First-principles data

* Ge3N4 (P21/m): r2SCAN crystal density 4.91 g/cm3, E_compound − E_competing phases 402 meV atom⁻¹, crystal binding energy relative to isolated atoms 4.16 eV atom⁻¹; vs measured: Ge3N4 (hexagonal): density = 5.25 g/cm³ (powder, 298 K)
* MnFeSi2 (P21): r2SCAN crystal density 6.11 g/cm3, E_compound − E_competing phases 37 meV atom⁻¹, crystal binding energy relative to isolated atoms 4.60 eV atom⁻¹, D(EF) 0.50 per eV per atom
* Cu4Si3 (R-3m): r2SCAN crystal density 5.57 g/cm3, E_compound − E_competing phases 68 meV atom⁻¹, crystal binding energy relative to isolated atoms 4.22 eV atom⁻¹, D(EF) 0.17 per eV per atom
* TiSi (Pnma), no spin: r2SCAN crystal density 4.19 g/cm3, crystal binding energy relative to isolated atoms 5.27 eV atom⁻¹, D(EF) 0.767 per eV per atom; vs measured: TiSi (orthorhombic, Pnma): density = 4.32 g/cm³ (theoretical density)
* CaAl2TaS6 (P63/mcm): r2SCAN crystal density 3.59 g/cm3, E_compound − E_competing phases 135 meV atom⁻¹, crystal binding energy relative to isolated atoms 4.87 eV atom⁻¹, D(EF) 0.23 per eV per atom
* LuScTcAu (P4/nmm): PBEsol crystal density 11.58 g/cm3, E_compound − E_competing phases 82 meV atom⁻¹, D(EF) 0.62 per eV per atom
* Sr3SnOSe4 (Cmc21), no spin: r2SCAN crystal density 4.83 g/cm3, crystal binding energy relative to isolated atoms 4.32 eV atom⁻¹
* Fe3Zn3As4 (P-6m2): r²SCAN+rVV10 crystal density 6.48 g/cm3, E_compound − E_competing phases 75 meV atom⁻¹, crystal binding energy relative to isolated atoms 3.29 eV atom⁻¹, D(EF) 0.27 per eV per atom